NaLaHgBr6 [#149], pressure: 1 GPa; HSE06 hybrid DFT (remark: without LO-TO splitting); maximum zone-center phonon frequency (no LO-TO splitting): 165 cm^-1
Ti3Zn2Si [P4/mmm]; HSE06 hybrid DFT; calculated E_gap: 0.00 eV
TiS2 (titanium disulfide) [#12], at the lattice parameters of ZrS2; evGW0@r2SCAN; calculated minimum vertical band gap: 1.455 eV
Mg4SnSSe4 [R3m]; HSE06 hybrid DFT; calculated E_gap: 1.63 eV